Simulation summary

When amorphous Si$_{2}$N$_{2}$O with one added Co atom (net charge -1, mean of per-cell minimum-energy sites) is calculated with DFT-r2SCAN (remark: this method missed its lab check; a learned potential made the glass; the guest binds to a flaw of the glass in some cells), the first-neighbour distance of the Co atom is 1.95 angstrom.

When an excess Co atom dissolved in porous OSG (SiCOH) at two methyl groups per three Si (net charge +1, mean of per-cell minimum-energy sites) is calculated with DFT-r2SCAN (remark: this method missed its lab check; the glass is a bond-switching model), the first-neighbour distance of the Co atom is 1.99 angstrom.